DFT results

LAK with a full core hole on r²SCAN geometries gives an O atom (neighbours Ga at 1.92 Å (which has 5 O), Zn at 1.97 Å (3 O), In at 2.30 Å (5 O), In at 2.37 Å (6 O); 3.67 Å from the defect) at an O vacancy (charge +2; the missing O was bonded to 1 In, 1 Ga and 1 Zn; nearest metals Zn at 2.3 Å, Zn at 2.8 Å, Ga at 3.0 Å, Ga at 3.0 Å and In at 3.2 Å) in amorphous phase of InGaZnO4 (3 K/ps quench) (1 eV broadening, energy scale calibrated to ZnO's measured peak) (remark: not checked against measurements; a learned potential made the glass) an oxygen K-edge photoabsorption cross section at peak 1 of 3 of 1.56 Mb, a maximum cross-section σ_max of O K-edge absorption peak 2 of 3 of 0.70 Mb and an absolute height of the 3rd of 3 oxygen K-edge absorption peaks of 0.37 Mb.